compound & space group & system & functional & γ_surf [J/m^2] \\
\hline
wolframite-type MgMoO4 & P2/c & (010) facet, 17.1 Å film & HSE06 & 0.42 \\
Mg6S5Se & C2/m & (010) facet, 16.6 Å film & SCAN+rVV10 & 1.20 \\